Compound; System; Theory; Remark; Result
hydroxylated (101) face of α-cristobalite SiO2 with 4.9 OH nm⁻² present as single silanols; "band of the Si-O stretch of O bonded to Mo and Si (mixed with the Mo-O stretch of O bonded to Mo and Si; rock of CH3 bonded to C; one mode per cell) at the reacting site after the step O-MoCl4* + AlEt3 → O-MoEtCl3* + AlEt2Cl (earlier: MoCl5 binds at O-H and loses Cl as HCl), 1.6 nm² surface cell"; rev-vdW-DF2; "such values missed their lab check in r2SCAN+rVV10; the product may have lower forms"; harmonic wavenumber 915 cm-1
Si(110) slab with H atoms on the remaining surface sites; band of the bend of SiH bonded to three Si (4 modes per cell) at the reacting site after the step Ga(CH3)3(g) → Ga(CH3)2* + CH3* (at two bonded surface atoms (bare Si and bare Si)), 1.3 nm² surface cell; r2SCAN+rVV10; the product may have lower forms; "harmonic wavenumber (intensity-weighted mean) 624 cm-1; harmonic wavenumber with D in place of H 471 cm-1"